r2SCAN + T-matrix and Boltzmann transport run on zinc-blende GeSi [F-43m], Fe on Si's site, ordered model, charge -2, 4 unpaired electrons, no free-carrier scattering (remark: this method missed its lab check on dopants that give free carriers; leaves out scattering by the defect's spin or reorientation; the real, disordered material conducts heat much less well) finished: threshold defect concentration (10% decrease in lattice thermal conductivity κ_lat, 300 K) = 2.3e+18 cm⁻³, threshold defect concentration (50% decrease in lattice thermal conductivity κ_lat, 300 K) = 4.3e+19 cm⁻³
r2SCAN + T-matrix and Boltzmann transport run on bixbyite indium oxide [Ia-3, #206], Mn dopant on an In site, C2-symmetric In site, charge +1, 3 unpaired electrons, no free-carrier scattering (remark: this method missed its lab check on dopants that give free carriers; the defect's scattering is probably a little low; leaves out scattering by the defect's spin or reorientation) finished: threshold defect concentration (10% decrease in lattice thermal conductivity κ_lat, 300 K) = 1.4e+20 cm⁻³